Computed values

At the ωB97M-V//r2SCAN+rVV10 level, the reaction O-H* + Ru(PhEt)(Et-chd) → O-Ru(PhEt)(Et-chd·H)* (Ru(PhEt)(Et-chd) = (1-ethyl-1,4-cyclohexadiene)(ethylbenzene)ruthenium) at a full inhibitor layer of acetic acid (bound by AcOH + OH* → C2H3O2* + H2O; 0.7 per nm²) on SiOCH, modeled as methylated amorphous SiO<sub>2</sub> with 2.8 Si-CH<sub>3</sub> and 1.4 OH per nm² (1.45 nm² cell) (remark: not checked against measurements; crowded by its periodic images; one patch of a glass that a learned potential made; the slab may have a lower form) shows a ΔE‡ (from the adsorbed state) of 1.94 eV.
According to rev-vdW-DF2//r2SCAN+rVV10, the reaction SiH2* → SiH* + H* (decomposition of an adsorbed fragment; the group's H moves to a surface Si atom that is two bonds from its site) bridging the two atoms of one dimer (Si and Si) on otherwise adsorbate-free Si(001)-2×1 at +3.0% in-plane strain (2.51 nm² cell) (remark: r2SCAN+rVV10 missed its lab check on barriers; a bare dimer is flat rather than buckled in some state; on this stretched face a flat dimer may be lower; the path was followed in a higher electronic state) has an activation energy E<sub>a</sub> of 1.07 eV and a reverse barrier height E<sub>b</sub>,rev of 0.84 eV.